{"formula": "lanthanum manganite", "sg": "R-3c", "case": "treated as non-magnetic", "xc": "r²SCAN", "remark": "doubtful: it includes the strain energy of another functional's geometry", "total energy relative to the ferromagnetically initialized calculation [meV per Mn atom]": 1949}